Calculated properties

GGA-PBEsol predicts that trigonal CaGe₂YZn₂ (No. 164) (on the lattice of CaYCu2Ge2) has a lowest optical phonon at the zone centre (negative if imaginary) of 62.37 cm⁻¹.
MACE-MPA-0 (machine-learned potential) predicts that tetragonal Mn₃Nb₂V (No. 123) has a lowest optical phonon at the zone centre (negative if imaginary) of 93.76 cm⁻¹.
r²SCAN+SOC predicts that rhombohedral Ba₂La₄O₇S (No. 160) (+1.5% biaxial strain in the (0001) plane) has a computed smallest direct gap of 3.898 eV.
TM gives L12 Al₃Ti a volume of 15 Å³/atom.
GGA-PBEsol predicts that orthorhombic Ra₂S₃Sr (No. 71) has a formation energy of -2.0 eV/atom.
GGA-PBEsol gives tetragonal Ag₂I₄Zn (No. 82) an electron effective mass of 0.21 m_e.
r2SCAN meta-GGA predicts that trigonal Al₂InN₂P (No. 156) has a formation energy of -0.7 eV/atom.
r2SCAN meta-GGA predicts that trigonal As₂BaLi₂Sr (No. 164) has an electron effective mass of 0.47 m_e.